* Rh$_{4}$F$_{20}$ as a crystalline solid, P21/c molecular crystal with 2 formula units in the primitive unit cell: rev-vdW-DF2 crystal density 4.031 g cm⁻³, unique-axis cell parameter 9.839 angstrom